Calculated properties

IrSe2 [Pnma], Nb substituting for Ir (site 2 of 2), 1 in 16; HSE06 hybrid DFT (remark: doubtful: the cell isn't fully relaxed); calculated highest occupied to lowest unoccupied eigenvalue gap 0.066 eV